First-principles data

At the DFT (PBEsol) level, the (010) face of MgCdSSe [Cm] (film thickness 8.3 Å) shows a surface energy γ of 0.4 J/m^2.
At the BEEF-vdW level, the (101) face of Ti5Co3Al2 [P4/mmm] (film thickness 11.3 Å) (remark: doubtful: it includes the strain energy of another functional's geometry) shows a surface energy γ of 2.2 J/m^2.
According to DFT (r2SCAN), the (110) face of CrMn2Ni [P4/mmm] (film thickness 6.1 Å) (remark: doubtful: it includes the strain energy of another functional's geometry) has a surface energy γ of 1.8 J/m^2.
According to hybrid DFT (HSE06), the (010) surface of CaMgCu [P21/c] (8.5 Å film) (remark: doubtful: it includes the strain energy of another functional's geometry) has a surface energy γ of 0.7 J/m^2.
According to r2SCAN+SOC, the (010) face of La3Au4Sn2 [C2/m] (film thickness 4.7 Å) (remark: doubtful: it includes the strain energy of another functional's geometry) has a surface energy γ of 1.1 J/m^2.
According to WC, the (110) face of Co3Al [Fm-3m] (film thickness 4.0 Å) (remark: doubtful: it includes the strain energy of another functional's geometry) has a surface energy γ of 2.7 J/m^2.
According to PET-MAD-S 1.6 (machine-learned potential), the (001) surface of CsI4 [P21/c] (5.1 Å film) has a surface energy γ of 0.1 J/m^2.
According to rMS-RPBEl, the (11-20) surface of Hg3S2Se [P3m1] (6.3 Å film) (remark: doubtful: it includes the strain energy of another functional's geometry) has a surface energy γ of 0.1 J/m^2.
According to PET-OMat-S (machine-learned potential), the (001) face of BaPtIn2 [Cmcm] (film thickness 12.0 Å) has a surface energy γ of 0.6 J/m^2.
According to SCAN+rVV10, the (0001) surface of CsMo3S3 [P63/m] (8.8 Å film) (remark: doubtful: it includes the strain energy of another functional's geometry) has a surface energy γ of 1.0 J/m^2.
At the hybrid DFT (HSE06) level, the (11-20) face of Y2PtTe [R-3m] (film thickness 4.1 Å) (remark: doubtful: it includes the strain energy of another functional's geometry) shows a surface energy γ of 0.9 J/m^2.
According to r2SCAN+rVV10, the (010) face of Rb2Cu2ZrS4 [C2/m] (film thickness 3.8 Å) has a surface energy γ of 0.4 J/m^2.
At the rMS-RPBEl level, the (100) face of KMoPO5Cl [P4/nmm] (film thickness 12.9 Å) (remark: doubtful: it includes the strain energy of another functional's geometry) shows a surface energy γ of 0.2 J/m^2.
At the PET-OMat-S (machine-learned potential) level, the (110) face of MgZrNi2Bi2 [I-42d] (film thickness 10.9 Å) shows a surface energy γ of 1.1 J/m^2.
At the DFT (LDA) level, the (11-20) face of CuSiAsS [R3m] (film thickness 5.6 Å) (remark: doubtful: it includes the strain energy of another functional's geometry) shows a surface energy γ of 0.8 J/m^2.
At the PET-OMAD-S+D3(BJ) (machine-learned potential) level, the (100) surface of YAgS2 [C2] (16.6 Å film) shows a surface energy γ of 1.0 J/m^2.